Calculated properties

Task: estimate the r²SCAN+rVV10 result for WMoTe2Se2 [P-6m2, #187].
Answer: rms displacement along one axis at 298 K (W) 0.069 Å, rms displacement along one axis at 298 K (Mo) 0.071 Å, rms displacement along one axis at 298 K (Te) 0.076 Å and rms displacement along one axis at 298 K (Se) 0.076 Å

Task: estimate the r2SCAN result for PN2H [P212121, #19].
Answer: rms displacement along one axis at 298 K (P) 0.061 Å, rms displacement along one axis at 298 K (N) 0.078 Å and rms displacement along one axis at 298 K (H) 0.162 Å

Q: What does r2SCAN give for Gd3NbO7 (gadolinium niobium oxide) [Pnma, #62]?
A: The rms displacement along one axis at 298 K (Gd) is 0.071 Å, the rms displacement along one axis at 298 K (Nb) is 0.063 Å and the rms displacement along one axis at 298 K (O) is 0.095 Å.

Q: What does r2SCAN give for GaRhO3 [R-3]?
A: The rms displacement along one axis at 298 K (Ga) is 0.061 Å, the rms displacement along one axis at 298 K (Rh) is 0.049 Å and the rms displacement along one axis at 298 K (O) is 0.066 Å.

Task: estimate the r2SCAN result for CuGaS2 [Pmn21].
Answer: rms displacement along one axis at 298 K (Cu) 0.125 Å, rms displacement along one axis at 298 K (Ga) 0.095 Å and rms displacement along one axis at 298 K (S) 0.092 Å

Q: What does r2SCAN give for ScPdGe [P-62m]?
A: The rms displacement along one axis at 298 K (Sc) is 0.083 Å, the rms displacement along one axis at 298 K (Pd) is 0.090 Å and the rms displacement along one axis at 298 K (Ge) is 0.080 Å.

Q: What does r2SCAN give for LaZr2F11 (lanthanum zirconium fluoride) [Ibam, #72]?
A: The rms displacement along one axis at 298 K (La) is 0.072 Å, the rms displacement along one axis at 298 K (Zr) is 0.070 Å and the rms displacement along one axis at 298 K (F) is 0.142 Å.

Q: What does r2SCAN give for BaSF [C2/m, #12]?
A: The rms displacement along one axis at 298 K (Ba) is 0.101 Å, the rms displacement along one axis at 298 K (S) is 0.120 Å and the rms displacement along one axis at 298 K (F) is 0.117 Å.

Task: estimate the r²SCAN+U result for NaFe(SeO4)2 [C2/m, #12].
Answer: rms displacement along one axis at 298 K (Na) 0.153 Å, rms displacement along one axis at 298 K (Fe) 0.090 Å, rms displacement along one axis at 298 K (Se) 0.088 Å and rms displacement along one axis at 298 K (O) 0.121 Å

Task: estimate the r2SCAN result for CoGe (cobalt germanide) [Pnma, #62].
Answer: rms displacement along one axis at 298 K (Co) 0.064 Å and rms displacement along one axis at 298 K (Ge) 0.064 Å

Task: estimate the r2SCAN result for FeSi2 [Cmce].
Answer: rms displacement along one axis at 298 K (Fe) 0.049 Å and rms displacement along one axis at 298 K (Si) 0.058 Å

Q: What does r2SCAN give for Na3AsS3 [P213]?
A: The rms displacement along one axis at 298 K (Na) is 0.159 Å, the rms displacement along one axis at 298 K (As) is 0.123 Å and the rms displacement along one axis at 298 K (S) is 0.133 Å.

Q: What does r2SCAN give for SrSiTeO6 [P312, #149]?
A: The rms displacement along one axis at 298 K (Sr) is 0.083 Å, the rms displacement along one axis at 298 K (Si) is 0.065 Å, the rms displacement along one axis at 298 K (Te) is 0.058 Å and the rms displacement along one axis at 298 K (O) is 0.078 Å.

Q: What does r2SCAN give for BaLa2O4 (barium lanthanum oxide) [Fd-3m, #227]?
A: The rms displacement along one axis at 298 K (Ba) is 0.094 Å, the rms displacement along one axis at 298 K (La) is 0.082 Å and the rms displacement along one axis at 298 K (O) is 0.100 Å.

Q: What does r²SCAN+U give for Ba4Co3NbO12 (barium cobalt niobium oxide) [P1, #1]?
A: The rms displacement along one axis at 298 K (Ba) is 0.078 Å, the rms displacement along one axis at 298 K (Co) is 0.056 Å, the rms displacement along one axis at 298 K (Nb) is 0.056 Å and the rms displacement along one axis at 298 K (O) is 0.079 Å.

Task: estimate the r2SCAN result for Gd3MnAlS7 [P63].
Answer: rms displacement along one axis at 298 K (Gd) 0.091 Å, rms displacement along one axis at 298 K (Mn) 0.098 Å, rms displacement along one axis at 298 K (Al) 0.088 Å and rms displacement along one axis at 298 K (S) 0.089 Å

Task: estimate the r²SCAN+U result for NaCoPO4 [P21/c, #14].
Answer: rms displacement along one axis at 298 K (Na) 0.130 Å, rms displacement along one axis at 298 K (Co) 0.103 Å, rms displacement along one axis at 298 K (P) 0.094 Å and rms displacement along one axis at 298 K (O) 0.128 Å

Q: What does r2SCAN give for Mg3HgS4 (magnesium mercury sulfide) [P-43m, #215]?
A: The rms displacement along one axis at 298 K (Mg) is 0.120 Å, the rms displacement along one axis at 298 K (Hg) is 0.148 Å and the rms displacement along one axis at 298 K (S) is 0.114 Å.

Task: estimate the r2SCAN result for orthorhombic perovskite LaGaO3.
Answer: rms displacement along one axis at 298 K (La) 0.070 Å, rms displacement along one axis at 298 K (Ga) 0.058 Å and rms displacement along one axis at 298 K (O) 0.082 Å

Task: estimate the r²SCAN+rVV10 result for Ba3LaInS6 (barium lanthanum indium sulfide) [R-3c, #167].
Answer: rms displacement along one axis at 298 K (Ba) 0.098 Å, rms displacement along one axis at 298 K (La) 0.089 Å, rms displacement along one axis at 298 K (In) 0.089 Å and rms displacement along one axis at 298 K (S) 0.099 Å

Q: What does r2SCAN give for Fe5Ni2 [I4/mmm]?
A: The rms displacement along one axis at 298 K (Fe) is 0.072 Å and the rms displacement along one axis at 298 K (Ni) is 0.090 Å.

Task: estimate the r2SCAN result for Heusler Fe2VSn.
Answer: rms displacement along one axis at 298 K (Fe) 0.072 Å, rms displacement along one axis at 298 K (V) 0.069 Å and rms displacement along one axis at 298 K (Sn) 0.068 Å

Q: What does r2SCAN give for intermetallic V3Sn [Pm-3n, #223]?
A: The rms displacement along one axis at 298 K (V) is 0.071 Å and the rms displacement along one axis at 298 K (Sn) is 0.067 Å.

Q: What does r2SCAN give for Ag6AlF12 (silver aluminum fluoride) [R-3, #148]?
A: The rms displacement along one axis at 298 K (Ag) is 0.126 Å, the rms displacement along one axis at 298 K (Al) is 0.107 Å and the rms displacement along one axis at 298 K (F) is 0.167 Å.

Task: estimate the r2SCAN result for AlTa3(PO4)6 [R3, #146].
Answer: rms displacement along one axis at 298 K (Al) 0.070 Å, rms displacement along one axis at 298 K (Ta) 0.061 Å, rms displacement along one axis at 298 K (P) 0.071 Å and rms displacement along one axis at 298 K (O) 0.113 Å

Task: estimate the r2SCAN result for KAgF3 (potassium silver fluoride) [Pnma, #62].
Answer: rms displacement along one axis at 298 K (K) 0.150 Å, rms displacement along one axis at 298 K (Ag) 0.100 Å and rms displacement along one axis at 298 K (F) 0.151 Å

Q: What does r2SCAN give for hexagonal Y(OH)3 [P63/m]?
A: The rms displacement along one axis at 298 K (Y) is 0.077 Å, the rms displacement along one axis at 298 K (O) is 0.095 Å and the rms displacement along one axis at 298 K (H) is 0.185 Å.

Task: estimate the r²SCAN+U result for Sr3LaMn2W2O12 [P1, #1].
Answer: rms displacement along one axis at 298 K (Sr) 0.089 Å, rms displacement along one axis at 298 K (La) 0.081 Å, rms displacement along one axis at 298 K (Mn) 0.075 Å, rms displacement along one axis at 298 K (W) 0.060 Å and rms displacement along one axis at 298 K (O) 0.093 Å

Task: estimate the r2SCAN result for TiNiSb (titanium nickel antimonide) [F-43m, #216].
Answer: rms displacement along one axis at 298 K (Ti) 0.079 Å, rms displacement along one axis at 298 K (Ni) 0.085 Å and rms displacement along one axis at 298 K (Sb) 0.072 Å

Q: What does r²SCAN+U give for RbCrV2O7 [P2/c]?
A: The rms displacement along one axis at 298 K (Rb) is 0.124 Å, the rms displacement along one axis at 298 K (Cr) is 0.067 Å, the rms displacement along one axis at 298 K (V) is 0.070 Å and the rms displacement along one axis at 298 K (O) is 0.088 Å.

Q: What does r2SCAN give for LiAlB2O5 [C2/c, #15]?
A: The rms displacement along one axis at 298 K (Li) is 0.131 Å, the rms displacement along one axis at 298 K (Al) is 0.088 Å, the rms displacement along one axis at 298 K (B) is 0.096 Å and the rms displacement along one axis at 298 K (O) is 0.112 Å.

Q: What does r²SCAN+U give for La2ZnFeO6 (lanthanum zinc iron oxide) [R-3, #148]?
A: The rms displacement along one axis at 298 K (La) is 0.082 Å, the rms displacement along one axis at 298 K (Zn) is 0.068 Å, the rms displacement along one axis at 298 K (Fe) is 0.063 Å and the rms displacement along one axis at 298 K (O) is 0.112 Å.